Simulation summary

At the PBEsol level, the band of the antisymmetric N-H stretch of NH2 bonded to two Hf (3 modes per cell) at the reacting site before the step N-H* + HfCl4 → N-HfCl3* + HCl on amine-functionalized monoclinic HfO2(001) (3.8 bridging NH2 per nm², 3.8 bridging OH per nm²) (1.1 nm² cell) (remark: not checked against measurements) shows an integrated IR absorption intensity per cell, polarised along the surface normal of 5.6 km/mol. According to rev-vdW-DF2, the reaction of adsorbed MoOCl4 with adsorbed hydrogen to form adsorbed MoOCl3 and adsorbed HCl on Mo/Si-terminated tetragonal MoSi2(110) (remark: this method missed its lab check) has an activation energy E_a (reference: reactants adsorbed separately) of 1.29 eV.